Q: What does r2SCAN+SOC give for Ba4Mg4Cu3Ag in I4mm, #107 (remark: doubtful: it includes the strain energy of another functional's geometry)?
A: The E_mix (ref. BaMgCu and BaMgAg, both P4/nmm) is 3.714 meV/atom.